Simulation summary

Crystal, Symmetry, Case, Theory, Total spin population on the Hf atoms [electrons], Total spin population on the Mg atoms [electrons], Total spin population on the O atoms [electrons], Total spin population on the Ta atoms [electrons]
monoclinic HfO₂, "P2₁/c, #14", "Mg-for-Hf substitution next to a Ta-for-Hf substitution, -2 charge state, S = 1/2, symmetry close to C1", PBEsol on HSE06 geometries, 0.17, 0.00, 0.29, 0.53